First-principles data

Crystal & Space group & Method & Calculated band gap [eV] \\
\hline
Nb$_{2}$RuS$_{6}$ & Cm, monoclinic & DFT-r2SCAN & 1.43 \\